Computed values

m-hafnium oxide, W_Hf, charge -1, spin 3/2, about C1 symmetry, nucleus: W with 7 O at 2.03 to 2.72 Å, part of the defect and with the most spin / PBEsol on HSE06 geometries (remark: transition-metal guests' couplings missed their lab check; the orbital term is left out, and may be large; the isotropic part lacks core polarization) / axial ¹⁸³W hyperfine coupling b (A∥ = a + 2b): 2.11 MHz
Ga2O3 in the amorphous phase, O atom (bonded to 3 Ga; 2.46 Å from the defect) at an O vacancy (charge +2; the missing O was bonded to 3 Ga; nearest metals Ga at 2.1 Å, Ga at 2.4 Å, Ga at 3.0 Å, Ga at 3.2 Å and Ga at 3.5 Å) / LAK on r2SCAN geometries (remark: such values missed their lab check; a learned potential made the glass; the structure isn't a minimum in HSE06; includes a lasting rearrangement of the glass) / quadrupole coupling C_Q of ¹⁷O: 4.17 MHz
amorphous indium zinc oxide with an atomic In:Zn ratio of 1:3, In atom (bonded to 4 O at 2.07 to 2.09 Å), melt-quench model no. 1, without defects / r²SCAN (remark: such values missed their lab check, which had only other elements; a learned potential made the glass; the sign means little, as η is near 1) / quadrupole coupling C_Q of ¹¹⁵In: 138 MHz / field-gradient asymmetry η: 0.94
tmeda adsorbed on Ni/Si-terminated NiSi(010) (axes b < a < c), tmeda: tetramethylethylenediamine / r2SCAN+rVV10//rev-vdW-DF2 (remark: the same calculation in rev-vdW-DF2 missed its lab check on binding energies) / harmonic free energy of adsorption at 10 Pa (200 °C): -0.32 eV / harmonic free energy of adsorption at 10 Pa (300 °C): -0.01 eV / harmonic free energy of adsorption at 10 Pa (400 °C): 0.29 eV
clean Cu(111), tetrakis(dimethylamido)hafnium adsorbed on a full inhibitor layer of methanethiol (bound by MeSH → CH3S* + ½ H2; 6.1 per nm²), less one molecule per cell,, at a gas pressure of 10 Pa, in a 1.48 nm² simulation cell / transition-state theory on r2SCAN+rVV10 (remark: not checked against measurements; the inhibitors move aside, over an unknown barrier; with estimated vibrations) / log10 of the equilibrium fractional coverage by the intact molecule, ignoring reactions (250 °C): -11.7
N2H4 adsorbed on Rh(111) / rev-vdW-DF2 (remark: this method missed its lab check on binding energies) / harmonic free energy of adsorption at 10 Pa (200 °C): -0.28 eV / harmonic free energy of adsorption at 10 Pa (300 °C): -0.03 eV / harmonic free energy of adsorption at 10 Pa (400 °C): 0.22 eV
butanal adsorbed on bare Co(0001), associative (non-dissociative) adsorption at 1.19 nm⁻² / r2SCAN+rVV10 / deformation energy of the surface: 0.14 eV / deformation energy of the adsorbate: 1.37 eV / interaction energy of the deformed adsorbate and surface: -2.86 eV / nonlocal dispersion term of the adsorption energy: -0.42 eV
alpha-quartz SiO2 [P3221], C on Si's site next to Ga on Si's site, charge 0, C1 symmetry, local vibrational mode: the highest of 2, mainly a stretch of O-C / RPBE at r2SCAN's lattice (remark: its lab check passed, but had no case like this) / harmonic wavenumber: 1587 cm-1
Si32P4O74 supercell representing PSG with Si/P = 8, one CO molecule, saddle-point configuration at one amorphous cell's Si8O8 ring bottleneck, nearest atom 1.76 Å from the center in the gas-free matrix, minimum penetrant–matrix distance C–O 2.41 Å / r2SCAN+rVV10 (remark: the glass is a bond-switching model) / Bader charge of the molecule: -0.03 e / bond length in the molecule: 1.141 Å / largest displacement of an atom of the glass: 0.97 Å / strain energy of the glass: 0.75 eV
reaction cyclo[CH(Si)CHCHCHCH]* → (Cp)* + Si* on Si-terminated Mo3Si(110) / r2SCAN+rVV10//rev-vdW-DF2 (remark: the same calculation in rev-vdW-DF2 missed its lab check) / activation barrier from the adsorbed reactant: 0.25 eV
amorphous InGaZnO4 of low density (5.24 g/cm³), O atom (bonded to 2 In and 2 Ga; to 1 In and 2 Ga without the defect; 2.70 Å from the defect) at an O vacancy holding one H (charge -1; as H on metal; the missing O was bonded to 2 Ga and 1 Zn; nearest metals Zn at 1.5 Å, Ga at 1.7 Å, Ga at 2.1 Å, In at 3.3 Å and In at 3.8 Å) / HSE06 on r2SCAN geometries (remark: such values missed their lab check; a learned potential made the glass; metals trap two of the electrons, and in HSE06 such forms are almost never as stable as charge +1) / quadrupole coupling C_Q of ¹⁷O: -3.02 MHz
insertion reaction PtCl2(CO)2 + SiH2 → Pt(SiH2Cl)Cl(CO)2 in the gas phase / collision theory for hard spheres 5 Å across (remark: not checked against measurements; no saddle was found, and the real rate may be far lower; may be far slower at low pressure) / log10 of an upper bound on the rate constant in cm³ molecule⁻¹ s⁻¹ (100 °C, high-pressure limit): -9.4 / log10 of an upper bound on the rate constant in cm³ molecule⁻¹ s⁻¹ (200 °C, high-pressure limit): -9.3 / log10 of an upper bound on the rate constant in cm³ molecule⁻¹ s⁻¹ (300 °C, high-pressure limit): -9.3 / log10 of an upper bound on the rate constant in cm³ molecule⁻¹ s⁻¹ (400 °C, high-pressure limit): -9.2